Calculated properties

At the r²SCAN+D3(BJ)-ATM level, orthorhombic antimony(V) oxide in Fdd2 (+2% biaxial (001) strain at constant perpendicular cell length) shows an ε_∞ (isotropic average) of 3.978 and a long-wavelength refractive index n_∞ averaged over polarisation directions of 1.994. Experiment gives unstrained Sb2O5 (phase not stated) a refractive index of 2 (mean index). According to DFT (PBEsol), Mg2La2Au2Si3Ge in C2 has a calculated VBM–CBM gap of 0.0 eV. At the r2SCAN meta-GGA level, tetragonal ZnInGa intermetallic in P4/nmm shows an E_form of 0.1 eV per atom. According to r2SCAN meta-GGA, tetragonal lithium strontium copper oxide (LiSr2CuO4) in P4/mmm has an orientationally averaged effective hole mass (harmonic average) of 1.021 m₀.